Calculations on the reaction [C5H14NSi]* + AlMe3 → Me* + [C5H14NSi]AlMe2* (AlMe3 = trimethylaluminium) at a full inhibitor layer of (dimethylamino)trimethylsilane (bound by SiMe3(NMe2) → SiC5H14N* + ½ H2; 1.9 per nm²) on pristine Ru(0001) (1.57 nm² slab cell, gas phase at 10 Pa) with transition-state theory on r²SCAN+rVV10 (remark: not checked against measurements; an unconfirmed saddle; with estimated vibrations) yield a log10 of the prefactor of the reaction from the adsorbed state in s⁻¹ (250 °C) of 13.1 and a log10 of the rate constant of the reaction from the adsorbed state in s⁻¹ (250 °C) of -1.1.
Calculations on the reaction Hf(NMe2)4 → Hf(NMe2)3* + NMe2* (Hf(NMe2)4 = tetrakis(dimethylamido)hafnium) at a full inhibitor layer of C6H6 (bound by C6H6 → C6H5* + ½ H2; 2.7 per nm²) on pristine W(110) (1.48 nm² slab cell, gas phase at 10 Pa) with transition-state theory on r²SCAN+rVV10 (remark: not checked against measurements; from a constrained structure, not a true saddle; the inhibitors move aside, over an unknown barrier; with estimated vibrations) yield a log10 of the prefactor of the reaction from the adsorbed state in s⁻¹ (250 °C) of 8.2 and a log10 of the rate constant of the reaction from the adsorbed state in s⁻¹ (250 °C) of -20.0.
Calculations on the reaction O-[C4H12NSi]* + TiCl4 → O-TiCl3* + [C4H12NSi]Cl at a full inhibitor layer of bis(dimethylamino)dimethylsilane (bound by SiMe2(NMe2)2 + H* → SiC4H12N* + C2H7N; 2.1 per nm²), less one molecule per cell, on non-crystalline SiO2 with 4.1 surface OH groups per square nanometer (1.45 nm² slab cell, gas phase at 10 Pa) with transition-state theory on r²SCAN+rVV10 (remark: not checked against measurements; one patch of a glass that a learned potential made; the reference layer relaxed to a lower form; the slab has a lower form; with estimated vibrations) yield a log10 of the prefactor of the reaction from the adsorbed state in s⁻¹ (250 °C) of 13.1 and a log10 of the rate constant of the reaction from the adsorbed state in s⁻¹ (250 °C) of -4.9.
With transition-state theory on r²SCAN+rVV10, we obtain for the reaction [C5H4N]* + Ru(dmbd)(CO)3 → [C5H4N]Ru(dmbd)(CO)2* + CO (Ru(dmbd)(CO)3 = tricarbonyl(2,3-dimethylbutadiene)ruthenium) at a full inhibitor layer of pyridine (bound by pyridine → C5H4N* + ½ H2; 4.7 per nm²), less one molecule per cell, on pristine Cu(111) (1.48 nm² slab cell, gas phase at 10 Pa) (remark: not checked against measurements; from a constrained structure, not a true saddle; with estimated vibrations) a log10 of the prefactor of the reaction from the adsorbed state in s⁻¹ (250 °C) of 11.1 and a log10 of the rate constant of the reaction from the adsorbed state in s⁻¹ (250 °C) of -27.5.
With transition-state theory on r²SCAN+rVV10, we obtain for the reaction Ru(C6H6)(chd) → Ru(chd)* + C6H6* (Ru(C6H6)(chd) = (benzene)(1,3-cyclohexadiene)ruthenium) at a full inhibitor layer of aniline (bound by aniline → C6H6N* + ½ H2; 4.5 per nm²) on bare TiN(100) (1.78 nm² cell, gas at 10 Pa) (remark: not checked against measurements; a structure isn't fully relaxed; from a constrained structure, not a true saddle; with estimated vibrations) a log10 of the prefactor of the reaction from the adsorbed state in s⁻¹ (250 °C) of 13.0 and a log10 of the rate constant of the reaction from the adsorbed state in s⁻¹ (250 °C) of -50.3.
With transition-state theory on r²SCAN+rVV10, we obtain for the reaction Mo(CO)6 → Mo(CO)5* + CO at a full inhibitor layer of butanoic acid (bound by nPrCOOH + OH* → C4H7O2* + H2O; 4.5 per nm²), less one molecule per cell, on non-crystalline Al2O3 with 7.2 surface OH groups per square nanometer (1.11 nm² slab cell, gas phase at 10 Pa) (remark: not checked against measurements; an unconfirmed saddle; one patch of a glass that a learned potential made; the reference layer relaxed to a lower form; the slab has a lower form; with estimated vibrations) a log10 of the prefactor of the reaction from the adsorbed state in s⁻¹ (250 °C) of 11.4 and a log10 of the rate constant of the reaction from the adsorbed state in s⁻¹ (250 °C) of -7.4.
Calculations on the reaction MoCl5 → MoCl4* + Cl* (opening one of the surface's Si-N bonds) on amorphous Si3N4 with 4.3 F and 4.3 NH per nm² (1.16 nm² cell, gas at 10 Pa) with transition-state theory on r²SCAN+rVV10 (remark: this method missed its lab check on sticking probabilities; its edge-sharing tetrahedra may be unusually reactive; one patch of a glass that a learned potential made; the slab has a lower form; with estimated vibrations) yield a log10 of the prefactor of the reaction from the adsorbed state in s⁻¹ (250 °C) of 13.0 and a log10 of the rate constant of the reaction from the adsorbed state in s⁻¹ (250 °C) of 8.8.
Calculations on the reaction MoCl5 → MoCl5* (between the inhibitors) at a full inhibitor layer of butylamine (bound by BuNH2 → C4H10N* + ½ H2; 5.9 per nm²), less one molecule per cell, on bare Mo(110) (1.54 nm² cell, gas at 10 Pa) with transition-state theory on r²SCAN+rVV10 (remark: not checked against measurements; from a constrained structure, not a true saddle; the adsorbed precursor is ionized, so this holds only at about one per cell; the top may be a constrained point on the way into the layer; with estimated vibrations) yield a log10 of the prefactor of the reaction from the adsorbed state in s⁻¹ (400 °C) of 12.2 and a log10 of the rate constant of the reaction from the adsorbed state in s⁻¹ (400 °C) of 7.9.